DFT results

According to GGA-PBE, LiNiGa2 in Fm-3m has a ΔE_f of -0.38 eV/atom.

According to PET-OMat-S (machine-learned potential), HfWS₂Se₂ in Pm, no. 6 (remark: doubtful: it includes the strain energy of another functional's geometry) has a ΔE_f of -0.87 eV/atom.